DFT results

crystal	space group	functional	result	experimental value
monoclinic CuCr<sub>2</sub>O<sub>7</sub>·2H<sub>2</sub>O	P2<sub>1</sub>/c, No. 14	r²SCAN+U+rVV10	E<sub>hull</sub> 12 meV per atom; density ρ 3.08 g/cm3	CuCr2O7(H2O)2 (triclinic, P-1): density = 2.286 g/cm³ (291 K)
SrMgAgAu2	I-4m2	r²SCAN	DOS at the Fermi level (SOC included) 0.35 per eV per atom	-
Y5Nb2O12	C2/m	r²SCAN	average Bader volume of Y 12.6 Å3; average Bader volume of Nb 9.3 Å3; average Bader volume of O 14.5 Å3	-
orthorhombic Pb<sub>2</sub>AuUS<sub>5</sub>	Cmc2<sub>1</sub>, No. 36	r²SCAN+rVV10	magnitude of the U spin magnetic moment with spin-orbit coupling 1.10 μB	-